First-principles data

Within DFT-HSE06, NbAsO4 (space group Pnna) is found to have a HSE06 conduction-band complexity factor of 1.8, a HSE06 electron effective mass along the lightest direction of 1.13 m₀, a maximum eigenvalue of the electron effective mass tensor at the HSE06 level of 1.49 m₀, a smallest HSE06 direct gap between the first and second conduction bands near the band edge of 0.00 eV, an assured HSE06 conduction-band complexity factor of 1.8 and an assured conduction-band density of states effective mass at the HSE06 level of 1.86 m₀.
Within DFT-HSE06, MgSn2O5 (space group Cmcm) is found to have a HSE06 conduction-band complexity factor of 1, a HSE06 electron effective mass along the lightest direction of 0.30 m₀, a maximum eigenvalue of the electron effective mass tensor at the HSE06 level of 0.33 m₀, a smallest HSE06 direct gap between the first and second conduction bands near the band edge of 2.06 eV, an assured HSE06 conduction-band complexity factor of 1 and an assured conduction-band density of states effective mass at the HSE06 level of 0.30 m₀.